Task: estimate the HSE06 hybrid DFT result for orthorhombic Li2MoO4 (dilithium molybdate) (space group Fddd, orthorhombic) (spin-restricted).
Answer: calculated direct gap E_g^dir 6.23 eV and density 2.67 g/cc
Experiment gives Li2MoO4 (R-3) a density of 3.03 g/cm³ (single crystal).